compound; symmetry; system; method; remark; result
diamond cubic Si; Fd-3m; B on Si's site next to Ga on Si's site, charge -1, spin 1/2, about C3v symmetry, nucleus: Si with 4 Si at 2.36 to 2.37 Å, 6.08 Å from the atom with the most spin, mean of 3 alike; HSE06; probably depends on the cell's size; "spin density integrated over the atom's Voronoi cell 0.021 electrons; s-orbital spin population in the atom's PAW sphere 0.001 electrons; N_p↑ − N_p↓ in the atom's PAW sphere 0.010 electrons; N_d↑ − N_d↓ in the atom's PAW sphere 0.001 electrons"
3C-SiC; -; C_{i}, 3C polytype, charge 0, spin 1, about D2d symmetry, nucleus: Si with 4 C at 1.88 to 1.90 Å, 3.05 Å from the atom with the most spin, mean of 4 alike; HSE06; -; "spin density integrated over the atom's Voronoi cell 0.001 electrons; s-orbital spin population in the atom's PAW sphere 0.001 electrons"